Calculated properties

compound & symmetry & case & functional & electronic density of states near the Fermi level (within about 0.2 eV) [states/eV per atom] \\
\hline
MgSc2Au2 & P4/mbm, No. 127 & (100) face, d_slab = 7.6 Å & r²SCAN & 0.768 \\